Simulation summary

* Ga2Al2SnO8 (C2/m), neutral Al vacancy, 39-atom cell, from the pure elements: r2SCAN+D3(BJ)-ATM E$_{f}$ 13.24 eV
* GaAlN$_{2}$ (P3m1), neutral Al-on-Ga antisite ($\mathrm{Al_{Ga}}$), 36-atom supercell at -2% equibiaxial strain parallel to (0001), pure elements as reservoirs: LDA (remark: doubtful: it includes the strain energy of another functional's geometry) E$_{f}$ -1.89 eV
* TiSnS$_{3}$Se (P3m1), neutral Se-on-Ti antisite ($\mathrm{Se_{Ti}}$), 24-atom cell, chemical potentials of the pure elements: LDA (remark: doubtful: it includes the strain energy of another functional's geometry) E$_{f}$ 4.25 eV
* strontium monoselenide (SrSe) (I4/mmm), neutral Se vacancy ($\mathrm{V_{Se}}$), Sr-rich chemical potentials, 32 atoms per supercell, biaxial ε$_{∥}$ = +3% in (001): PBEsol E$_{f}$ 0.45 eV